DFT results

Compound, Space group, Functional, Result
YNiNpO6, #163, r2SCAN+U, largest spin moment within a sphere 1.67 μB
PdSbO4, #30, r2SCAN, largest spin moment within a sphere 0.57 μB; best other order less best altermagnet -61 meV per magnetic atom
FeVO4·H2O, #2, r2SCAN+U, largest spin moment within a sphere 3.98 μB
Mg3VNi2, #227, r2SCAN, largest spin moment within a sphere 1.13 μB; mean spin splitting in the top 1 eV of filled states 0.051 eV; mean spin splitting in the bottom 1 eV of empty states 0.073 eV; largest spin polarisation of a current 32 %; best other order less best altermagnet 11 meV per magnetic atom
CaY3Co8P8, #123, r2SCAN, largest spin moment within a sphere 0.87 μB; best other order less best altermagnet -153 meV per magnetic atom
LaFeO2(O2), #2, r2SCAN+U, largest spin moment within a sphere 2.52 μB
neptunium tetraboride, #127, r2SCAN, largest spin moment within a sphere 3.31 μB; best other order less best altermagnet -148 meV per magnetic atom
ZnRuTeO6, #102, r2SCAN, largest spin moment within a sphere 1.13 μB; best other order less best altermagnet -7.5 meV per magnetic atom
americium, #194, r2SCAN, largest spin moment within a sphere 7.02 μB; mean spin splitting in the top 1 eV of filled states 0.006 eV; mean spin splitting in the bottom 1 eV of empty states 0.064 eV; largest spin polarisation of a current 0.0 %; best other order less best altermagnet 19 meV per magnetic atom
Sr2PdRhO6, #12, r2SCAN, largest spin moment within a sphere 0.61 μB
Sc2FeIr9, #123, r2SCAN, largest spin moment within a sphere 3.22 μB
Al4V2O9, P-3c1, r2SCAN+U, largest spin moment within a sphere 1.53 μB; best other order less best altermagnet -4.4 meV per magnetic atom
Sr2CoSbN, P4/mmm, r2SCAN, largest spin moment within a sphere 1.67 μB
InCmS3, #26, r2SCAN, largest spin moment within a sphere 6.72 μB; best other order less best altermagnet -0.4 meV per magnetic atom
Sc6AgAl2, P42/mnm, r2SCAN, largest spin moment within a sphere 0.23 μB; best other order less best altermagnet -9.1 meV per magnetic atom
BaMnO2I, #63, r2SCAN+U+rVV10, largest spin moment within a sphere 3.24 μB